DFT-HSE06 predicts that Co₃Mg₂O₈ (P-1) has a sizes of the largest moments within atomic spheres (Co) of 0.93 μB and a sizes of the largest moments within atomic spheres (O) of 0.19 μB.